Computed values

## gas-phase dissociative ionization e⁻ + AlCl2(OEt) → AlCl2 + OEt⁺ (rearranged) + 2 e⁻
B2GP-PLYP-D3(BJ)//ωB97X-D3(BJ) results
remark: not checked against measurements
thermodynamic threshold (T = 0 K): 11.14 eV

## the gas-phase dissociative ionization e⁻ + GeMe2(CF3) → GeMe2 + CF3⁺ + 2 e⁻
PBE0-D3(BJ)//ωB97X-D3(BJ) results
remark: not checked against measurements; a structure keeps a stray imaginary mode
thermodynamic threshold (T = 0 K): 11.18 eV

## polar dissociation of an isolated Mo(O2CH)3 molecule to Mo(O2CH)2⁺ and O2CH⁻ by electron impact
PBE0-D3(BJ)//ωB97X-D3(BJ) results
remark: not checked against measurements
thermodynamic threshold (T = 0 K): 8.53 eV

## the gas-phase dissociative ionization e⁻ + SnMe3(NH2) → SnMe3 + NH2⁺ + 2 e⁻
PBE0-D3(BJ)//ωB97X-D3(BJ) results
remark: not checked against measurements
thermodynamic threshold (T = 0 K): 14.28 eV

## gas-phase dissociative electron attachment e⁻ + RuMeF2 → RuF2 + CH3⁻
CCSD(T)//ωB97X-D3(BJ) results
remark: not checked against measurements
thermodynamic threshold (T = 0 K): 1.94 eV

## the gas-phase dissociative ionization e⁻ + n-C3F7OCH3 → n-C3F7 + OCH3⁺ (rearranged) + 2 e⁻, parent molecule: heptafluoropropyl methyl ether
PBE0-D3(BJ)//ωB97X-D3(BJ) results
thermodynamic threshold (T = 0 K): 11.35 eV

## the gas-phase dissociative ionization e⁻ + TiCl2(OtBu) → TiCl(OtBu)⁺ + Cl + 2 e⁻
PBE0-D3(BJ)//ωB97X-D3(BJ) results
remark: not checked against measurements
thermodynamic threshold (T = 0 K): 11.63 eV

## gas-phase dissociative electron attachment e⁻ + In(allyl)Me2 → In(allyl)Me + CH3⁻
ωB97M-V//ωB97X-D3(BJ) results
remark: not checked against measurements
thermodynamic threshold (T = 0 K): 2.64 eV

## gas-phase dissociative ionization e⁻ + ZrCp(OH)3 → Zr(OH)3 + Cp⁺ + 2 e⁻
r2SCAN-D4//ωB97X-D3(BJ) results
remark: not checked against measurements
thermodynamic threshold (T = 0 K): 11.98 eV

## dissociative (e,2e) reaction of gas-phase VOCl leading to neutral VO and the Cl⁺ ion
PBE0-D3(BJ)//ωB97X-D3(BJ) results
remark: not checked against measurements
thermodynamic threshold (T = 0 K): 17.27 eV

## dissociative electron ionisation of an isolated CHF2CH2 molecule into C2H3F⁺, atomic fluorine and 2 outgoing electrons, parent molecule: 2,2-difluoroethyl radical
ωB97M-V//ωB97X-D3(BJ) results
remark: not checked against measurements
thermodynamic threshold (T = 0 K): 12.36 eV

## gas-phase ion-pair formation e⁻ + Ni(EtCp)(OH) → Ni(OH)⁺ + EtCp⁻ + e⁻
PBE0-D3(BJ)//ωB97X-D3(BJ) results
remark: not checked against measurements
thermodynamic threshold (T = 0 K): 10.13 eV

## electron-induced heterolytic cleavage HfClBr → HfBr⁺ + Cl⁻ in the gas phase
r2SCAN-D4//ωB97X-D3(BJ) results
remark: not checked against measurements
thermodynamic threshold (T = 0 K): 8.62 eV

## the gas-phase ion-pair formation e⁻ + Co(SiH3)(CO)2 → Co(SiH3)(CO)⁻ + CO⁺ + e⁻
B2GP-PLYP-D3(BJ)//ωB97X-D3(BJ) results
remark: not checked against measurements; a ground state's spin is unsure
thermodynamic threshold (T = 0 K): 14.08 eV

## I atom elimination from BClI2 upon gas-phase electron capture to leave the BClI⁻ anion
PBE0-D3(BJ)//ωB97X-D3(BJ) results
remark: not checked against measurements
thermodynamic threshold (T = 0 K): 1.86 eV

## dissociative electron ionisation of an isolated MoO2F molecule into MoO2⁺, atomic fluorine and 2 outgoing electrons
PBE0-D3(BJ)//ωB97X-D3(BJ) results
remark: not checked against measurements
thermodynamic threshold (T = 0 K): 14.43 eV

## gas-phase dissociative ionization e⁻ + InMeF → InF + CH3⁺ + 2 e⁻
r2SCAN-D4//ωB97X-D3(BJ) results
remark: not checked against measurements
thermodynamic threshold (T = 0 K): 10.65 eV

## dissociative (e,2e) reaction of gas-phase LaCl3(C2H4) leading to neutral LaCl2(C2H4) and the Cl⁺ ion
r2SCAN-D4//ωB97X-D3(BJ) results
remark: not checked against measurements
thermodynamic threshold (T = 0 K): 17.64 eV

## gas-phase ion-pair formation e⁻ + V(O)Me2 → VMe2⁺ (rearranged) + O⁻ + e⁻
PBE0-D3(BJ)//ωB97X-D3(BJ) results
remark: not checked against measurements
thermodynamic threshold (T = 0 K): 11.29 eV

## the gas-phase dissociative electron attachment e⁻ + CF3OO → CF3O⁻ + O, parent molecule: trifluoromethylperoxyl radical
r2SCAN-D4//ωB97X-D3(BJ) results
remark: not checked against measurements
thermodynamic threshold (T = 0 K): -1.67 eV

## dissociative electron attachment to gas-phase SiCl3(OAc) producing SiCl3⁻ and OAc
r2SCAN-D4//ωB97X-D3(BJ) results
remark: not checked against measurements
thermodynamic threshold (T = 0 K): 1.78 eV

## gas-phase electron-impact dissociative ionization e + BH2(CO) → BH2⁺ + CO + 2e
r2SCAN-D4//ωB97X-D3(BJ) results
remark: not checked against measurements
thermodynamic threshold (T = 0 K): 11.15 eV

## gas-phase dissociative electron attachment e⁻ + Zr(MeCp) → Zr + MeCp⁻
PBE0-D3(BJ)//ωB97X-D3(BJ) results
remark: not checked against measurements; a ground state's spin is unsure; an atom's spin-orbit lowering may be too small
thermodynamic threshold (T = 0 K): 2.80 eV

## dissociative electron ionisation of an isolated GeH2(NH2)2 molecule into GeH(NH2)2⁺, atomic hydrogen and 2 outgoing electrons
PBE0-D3(BJ)//ωB97X-D3(BJ) results
remark: not checked against measurements
thermodynamic threshold (T = 0 K): 9.59 eV